Simulation summary

When [Cd(C<sub>2</sub>H<sub>7</sub>O<sub>7</sub>P<sub>2</sub>)(H<sub>2</sub>O)<sub>4</sub>]⁺(aq) (octahedral, singlet, ligand bound by 1 alcohol OH and 1 phosphoryl O, protonated at coordinated alcohol O and phosphoryl O ×3; ligand, in any protonation state: 1-hydroxyethane-1,1-diphosphonate) is calculated with ωB97M-V/SMD//B3LYP-D4 with no outer waters, the intrinsic atomic orbital partial charge on cadmium is 1.60 e, the summed intrinsic-atomic-orbital charge over the 1-hydroxyethane-1,1-diphosphonate ligand is -0.76 e, the IAO group charge averaged over the water ligands is 0.04 e and the max q<sub>IAO</sub>(H) is 0.448 e.